Calculated properties

Ga2GeTe4 in I-4m2, No. 119
functional: PBEsol
electronic DOS in a window of about ±0.2 eV centered on the Fermi energy: 0.609 states/eV per atom

Mg2HfTiN4 in P-1, No. 2, P-1 site ordering
functional: PBEsol
volume: 10 Å3/atom

In3BP3As in P3m1
functional: MACE-MPA-0 (machine-learned potential)
formation energy: 0.1 eV per atom

AlBN2 in P21/m
functional: rev-vdW-DF2
electronic DOS in a window of about ±0.2 eV centered on the Fermi energy: 0.176 states/eV per atom

Pb4SSeTe2 in Fmmm
functional: HSE06
relative energy E_rel (reference: Pmmm ordering): -32.36 meV per atom

Mg6S4SeTe in Cm, No. 8
functional: PET-OMat-S (machine-learned potential)
volume: 25 Å3/atom

TaNbCo4 in P63mc
functional: r2SCAN
electronic DOS in a window of about ±0.4 eV centered on the Fermi energy: 1.177 states/eV per atom
electron spin polarization in an energy window around E_F: -16.95 %
largest local spin magnetic moment μ_spin: 1.741 Bohr magnetons

CoPtFe6 in P-6m2, No. 187
functional: PET-OMat-S (machine-learned potential)
remark: not the ground state; without LO-TO splitting
highest phonon wavenumber at q = 0 (without LO–TO splitting): 279 cm-1

KSrHgSb in P-43m, No. 215
functional: PBEsol
bulk modulus B: 24 GPa

CsCoS2 in Immm, No. 71
functional: PBEsol+DMFT
long-time d-shell moment in the paramagnet (maximum over sites): 0.667 Bohr magnetons
largest instantaneous d-electron local moment: 1.663 Bohr magnetons
QP mass enhancement: 1.625

C5H10CdN4O4S2 in P2_12_12_1, No. 19
functional: DSH
calculated electronic band gap: 7.0 eV

GaAlSe3 in Cmc2_1, No. 36, (010)-plane biaxial strain: +2.4%
functional: rev-vdW-DF2
volume: 24 Å3/atom

Zr3AlSe in Cmcm, No. 63, in the unit cell of Zr3AlS
functional: HSE06
calculated electronic band gap: 0.0 eV

Tl2RhF6 in Fm-3m, No. 225, -2% axial strain in the [110] direction
functional: r2SCAN
largest local spin magnetic moment μ_spin: 0.615 Bohr magnetons
energy difference ΔE with respect to the unstrained lattice: -8.175 meV per atom
uniaxial stress (+ tensile, − compressive): -0.117 GPa

Fe2In3 in P-3m1, No. 164, (0001) plane strained biaxially by +2%, remaining dimensions unchanged
functional: r2SCAN
net magnetization: 1.0 μ_B/atom

CH8N4O4S in P-1, No. 2, P = 1 GPa
functional: rVV10
calculated smallest direct gap: 5.165 eV